IrMg2Ca (Cmcm) / r2SCAN meta-GGA / average volume per atom: 22.0 Å^3/atom
ordered Sc0.2In0.4Al0.2Ga0.2N (Cm) / optB86b-vdW (remark: doubtful) / directional harmonic mean hole mass ⟨1/mh*⟩⁻¹: 0.617 m₀
InAgS2 (C2/m) / SevenNet-l3i5 (machine-learned potential) / arithmetic mean of the Voigt and Reuss shear moduli: 11.93 GPa / Young's modulus (Voigt–Reuss–Hill average): 33.17 GPa / isotropic Poisson ratio (VRH): 0.391 / vL (polycrystal): 3.734 km/s / shear sound speed (polycrystalline): 1.582 km/s / Debye temperature from elastic wave velocities: 182.2 K [expt.: InAgS2 (chalcopyrite, I-42d): Debye temperature = 201 K]
GaZr3C2 (P63/mmc), Zr_i^{0}, 36-atom cell, from the pure elements / HSE06 hybrid DFT (remark: doubtful: it includes the strain energy of another functional's geometry) / formation enthalpy: 1.03 eV